formula; space group; system; method; remark; result
Ti4N3O; Cmmm; -; HSE12s; -; density of states within about 0.2 eV of the Fermi level 0.290 states/eV per atom
rock-salt YAs; Fm-3m; on the lattice of NpAs; PBEsol+SOC; -; density of states within about 0.2 eV of the Fermi level 0.119 states/eV per atom
HfScIr2; Fm-3m; -; r2SCAN+rVV10; -; "density of states within about 0.2 eV of the Fermi level 0.763 states/eV per atom; mean Fermi velocity 5.085 10⁵ m/s"
FePt3Cd2; P4/mmm; -; SOGGA; -; "density of states within about 0.2 eV of the Fermi level 0.536 states/eV per atom; spin polarisation near the Fermi level -43.29 %; largest spin moment on one atom 2.992 μB"
Cd2Pb; Fm-3m; on the lattice of Mg2Pb; vdW-DF-cx; -; "density of states within about 0.2 eV of the Fermi level 0.287 states/eV per atom; mean Fermi velocity 10.25 10⁵ m/s"
RuNiPt5Al; Pmm2; -; r²SCAN; -; density of states within about 0.2 eV of the Fermi level 1.240 states/eV per atom
Fe3Pb2; R-3m; -; r²SCAN; -; "density of states within about 0.2 eV of the Fermi level 0.513 states/eV per atom; spin polarisation near the Fermi level -16.20 %; largest spin moment on one atom 2.594 μB"
Fe3Ni; P4/mmm; -; GGA-PBEsol; doubtful: two programs disagree under PBEsol; density of states within about 0.2 eV of the Fermi level 1.133 states/eV per atom
RuGe; P6/mmm; -; r²SCAN; -; "density of states within about 0.2 eV of the Fermi level 1.167 states/eV per atom; shear modulus (Hill average) 43.50 GPa; Young's modulus (Hill average) 121.0 GPa; elastic constant C11 236.4 GPa; elastic constant C12 211.2 GPa; elastic constant C13 112.9 GPa"
CaAuSb; P63mc; +1.6% biaxial strain in the (10-10) plane; GGA-PBEsol; doubtful: the average over energy may be far from the value at the Fermi level itself, and can even change the other way; density of states within about 0.2 eV of the Fermi level 0.056 states/eV per atom
SnSb3; R-3m; -2% uniaxial strain along [11-20]; r²SCAN; -; "density of states within about 0.2 eV of the Fermi level 0.290 states/eV per atom; energy relative to the unstrained cell 2.529 meV/atom; uniaxial stress, positive in tension -1.357 GPa"
NbTi2SSe5; P3m1; +1% biaxial strain in the (0001) plane; HSE; -; density of states within about 0.2 eV of the Fermi level 0.292 states/eV per atom
Mo2IrO6; P-3m1; at 2.5 GPa; r2SCAN+SOC; not the ground state; "density of states within about 0.2 eV of the Fermi level 0.181 states/eV per atom; largest spin moment on one atom 1.779 μB; largest orbital moment on one atom, in size 0.057 μB"
full-Heusler MnCo2Al; -; +0.8% biaxial strain in the (110) plane; r²SCAN; -; "density of states within about 0.2 eV of the Fermi level 0.544 states/eV per atom; mean Fermi velocity 1.789 10⁵ m/s; spin polarisation near the Fermi level 38.61 %; largest spin moment on one atom 2.794 μB"
Ge5SiC4; Imm2; at 9 GPa; vdW-DF3-opt2; -; density of states within about 0.2 eV of the Fermi level 0.185 states/eV per atom
W4Ru3Co; I4/mmm; on the lattice of Ta4Ru3Co; GGA-PBEsol; -; "density of states within about 0.2 eV of the Fermi level 1.370 states/eV per atom; spin polarisation near the Fermi level -11.90 %; largest spin moment on one atom 1.143 μB"
MgReS4; Cmmm; -; TPSS; -; "density of states within about 0.2 eV of the Fermi level 0.477 states/eV per atom; spin polarisation near the Fermi level 7.85 %; largest spin moment on one atom 0.743 μB"
Mg2LaAs2; P-3m1; +1.5% biaxial strain in the (0001) plane; HSE; -; density of states within about 0.2 eV of the Fermi level 0.295 states/eV per atom
Zr2V2B3; C2/m; +1% biaxial strain in the (010) plane; AM05; -; density of states within about 0.2 eV of the Fermi level 0.701 states/eV per atom
Nb2Se3; P21/m; -; GGA-PBEsol; -; density of states within about 0.2 eV of the Fermi level 0.441 states/eV per atom
In2Te3 (indium sesquitelluride); Fmm2; -; DFT-LDA; -; density of states within about 0.2 eV of the Fermi level 0.364 states/eV per atom
Ge3Si2C; Cm; at 6 GPa; r²SCAN; -; density of states within about 0.2 eV of the Fermi level 0.066 states/eV per atom
La4Pt3Zn; Pmm2; -; v2-sregTM; -; density of states within about 0.2 eV of the Fermi level 0.825 states/eV per atom
Fe7Mn3; P3m1; -; SG4; -; density of states within about 0.2 eV of the Fermi level 1.238 states/eV per atom